| compound | system | theory | remark | result |
|---|---|---|---|---|
| cyclo[CH2CH2CH2CH2CH2CH2]_ads → cyclo[CH2CH2CH2CH2CH2CH]_ads + H_ads at the copper (111) surface | - | harmonic transition-state theory on optB88-vdW//rev-vdW-DF2 | the same calculation in rev-vdW-DF2 missed its lab check on barriers | lg(k_fwd/s⁻¹) at 200 °C -2.5; lg(k_fwd/s⁻¹) at 300 °C 0.0; lg(k_fwd/s⁻¹) at 400 °C 1.9; log10 of the site-normalized backward rate constant in s⁻¹ at unit coverages, 300 °C 8.8; log10 of the reactive sticking probability at 300 °C -9.7 |
| AlH(CH3)I* → AlHI* + CH3* on Al-terminated Al3Ti(110) | - | harmonic transition-state theory on rev-vdW-DF2 | this method missed its lab check on barriers | lg(k_fwd/s⁻¹) at 200 °C 7.7; lg(k_fwd/s⁻¹) at 300 °C 8.4; lg(k_fwd/s⁻¹) at 400 °C 9.0; log10 of the site-normalized backward rate constant in s⁻¹ at unit coverages, 300 °C 12.0; log10 of the reactive sticking probability at 300 °C 0.0 |
| CH3CH2CH3(ads) → CH3CHCH3(ads) + H(ads) on tetragonal MoSi2(110) (Mo/Si termination) | - | harmonic transition-state theory on RPBE//rev-vdW-DF2 | the reactant is unbound in this method, so this means little | lg(k_fwd/s⁻¹) at 200 °C -0.4; lg(k_fwd/s⁻¹) at 300 °C 1.8; lg(k_fwd/s⁻¹) at 400 °C 3.3 |
| loss of one N atom from adsorbed NBN to the Rh(211) surface, leaving BN* and N* | - | harmonic transition-state theory on rev-vdW-DF2 | this method missed its lab check on barriers; the barrier may be too low, as DFT didn't follow the whole path | lg(k_fwd/s⁻¹) at 200 °C 6.5; lg(k_fwd/s⁻¹) at 300 °C 7.6; lg(k_fwd/s⁻¹) at 400 °C 8.4; log10 of the site-normalized backward rate constant in s⁻¹ at unit coverages, 300 °C 2.8 |
| the reaction SiBr2* → SiBr* + Br* on Si-terminated C54-TiSi2(111) precovered with 17.6 Si per nm² | 1.36 nm² cell | harmonic transition-state theory on r²SCAN+rVV10//rev-vdW-DF2 | the same calculation in rev-vdW-DF2 missed its lab check on clean surfaces' barriers; the surface itself rearranges; the layer rearranges into a lower form than its reference; the layer has a lower arrangement that the search missed; the barrier may be far too high, as the path may not begin at the reactant's lowest pose; the search may have missed a lower arrangement of the layer | lg(k_fwd/s⁻¹) at 200 °C 8.1; lg(k_fwd/s⁻¹) at 300 °C 8.9; lg(k_fwd/s⁻¹) at 400 °C 9.4; log10 of the site-normalized backward rate constant in s⁻¹ at unit coverages, 300 °C 5.9 |
| reaction Ru(CH2CHCH2)(cod)* → Ru(CH2CHCH2)* + cod* on Ru(0001) | cod: 1,5-cyclooctadiene | harmonic transition-state theory on r²SCAN+rVV10//rev-vdW-DF2 | the same calculation in rev-vdW-DF2 missed its lab check on barriers; only an estimate, as no saddle converged | lg(k_fwd/s⁻¹) at 200 °C -5.4; lg(k_fwd/s⁻¹) at 300 °C -1.7; lg(k_fwd/s⁻¹) at 400 °C 0.8; log10 of the site-normalized backward rate constant in s⁻¹ at unit coverages, 300 °C -5.8 |
| cyclo[C(CHCH)CHCHCHCH]_ads → cyclo[C(CCH)CHCHCHCH]_ads + H_ads at the molybdenum (110) surface | - | harmonic transition-state theory on optB88-vdW//rev-vdW-DF2 | the same calculation in rev-vdW-DF2 missed its lab check on barriers | lg(k_fwd/s⁻¹) at 200 °C 7.4; lg(k_fwd/s⁻¹) at 300 °C 8.4; lg(k_fwd/s⁻¹) at 400 °C 9.1; log10 of the site-normalized backward rate constant in s⁻¹ at unit coverages, 300 °C 4.4 |
| reaction CH2CNCH2* → CH2CN* + CH2* on Si-terminated IrSi(011) (axes b < a < c) | - | harmonic transition-state theory on optB88-vdW//rev-vdW-DF2 | the same calculation in rev-vdW-DF2 missed its lab check on barriers | lg(k_fwd/s⁻¹) at 200 °C 5.9; lg(k_fwd/s⁻¹) at 300 °C 7.4; lg(k_fwd/s⁻¹) at 400 °C 8.4; log10 of the site-normalized backward rate constant in s⁻¹ at unit coverages, 300 °C 3.7 |
| reaction Ta((CH3)3CN)(N(CH3)2)2N* → Ta((CH3)3CN)(N(CH3)2)2* + N* on N-terminated ε-TaN(10-11) | - | harmonic transition-state theory on RPBE//rev-vdW-DF2 | no saddle was found on the path | lg(k_fwd/s⁻¹) at 200 °C 0.6; lg(k_fwd/s⁻¹) at 300 °C 2.6; lg(k_fwd/s⁻¹) at 400 °C 4.0; log10 of the site-normalized backward rate constant in s⁻¹ at unit coverages, 300 °C 4.2 |
| the reaction CH3I* → CH3* + I* on N/Ti-terminated TiN(100) | - | harmonic transition-state theory on RPBE//rev-vdW-DF2 | the reactant is unbound in this method, so this means little | lg(k_fwd/s⁻¹) at 200 °C 9.3; lg(k_fwd/s⁻¹) at 300 °C 9.9; lg(k_fwd/s⁻¹) at 400 °C 10.3 |
| loss of one H atom from adsorbed OCHCHCO to the Co(0001) surface, leaving OCCHCO* and H* | - | harmonic transition-state theory on rev-vdW-DF2 | this method missed its lab check on barriers | lg(k_fwd/s⁻¹) at 200 °C 11.8; lg(k_fwd/s⁻¹) at 300 °C 12.0; lg(k_fwd/s⁻¹) at 400 °C 12.2; log10 of the site-normalized backward rate constant in s⁻¹ at unit coverages, 300 °C 8.5; log10 of the reactive sticking probability at 300 °C 0.0 |
| dissociation of adsorbed CH2CH into adsorbed CH2C and H on the Co/Si-terminated CoSi(100) surface | - | harmonic transition-state theory on r²SCAN+rVV10//rev-vdW-DF2 | the same calculation in rev-vdW-DF2 missed its lab check on barriers; the slab's lower magnetic state isn't used | lg(k_fwd/s⁻¹) at 200 °C 1.6; lg(k_fwd/s⁻¹) at 300 °C 3.7; lg(k_fwd/s⁻¹) at 400 °C 5.1; log10 of the site-normalized backward rate constant in s⁻¹ at unit coverages, 300 °C 9.3 |